Computed values

1. B₂C₂Ir₆LuY (P-6m2, hexagonal): GGA-PBE (remark: doubtful: the cell and its end members may not have kept one structure) ΔH_mix relative to LuYIr₆B₄ (P6/mmm) and LuYIr₆C₄ (P6/mmm) -6.115 meV atom⁻¹
2. HfS₄Zr (P2/m, monoclinic), 2D sheet, 1 ML: DFT-LDA (remark: doubtful: it includes the strain energy of another functional's geometry) heat of formation -1.6 eV per atom
3. BiSbSeTe2 (R3m), sheet, 2 layers: PBE+D3(BJ) (remark: doubtful) VBM depth below vacuum 5.4 eV
4. InO₃Sc (C2/m, monoclinic), (001)-oriented surface, d_slab = 13.1 Å: GGA-PBE EA 3.7 eV
5. Se₂SnZn (R3m, rhombohedral), 2D sheet, 4 monolayers: PBE+D3(BJ) (remark: doubtful) work function φ 4.0 eV
6. Al₃As₄Ga (P3m1, trigonal): GGA-PBEsol a-axis lattice constant 4.001 Å, c lattice constant 13.15 Å, mass per unit volume 4.101 g cm⁻³, mean nearest-neighbour distance 2.453 Å, mean separation ⟨d⟩ between gallium and its 4 closest neighbors 2.456 Å
7. Mo₂SSe₃ (P3m1, trigonal), Sb_{Se} (site 2 of 3), sublattice concentration 1/12: SCAN (remark: doubtful) net spin magnetic moment per cell 0.365 μ_B, maximum site-projected spin moment 0.058 μ_B
8. Ba₄O₁₀PtTi₂ (Cmce, orthorhombic), K_{Ba} (9-fold site), sublattice concentration 1/8: r²SCAN maximum site-projected spin moment 0.196 μ_B